Computed values

| compound | space group | theory | remark | calculated least direct gap [eV] | calculated band gap with spin-orbit coupling [eV] | calculated least direct gap with spin-orbit coupling [eV] |
|---|---|---|---|---|---|---|
| K2Er2HfSe6 | C2/m | HSE06 | 4f levels left out | 2.90 | 2.14 | 2.83 |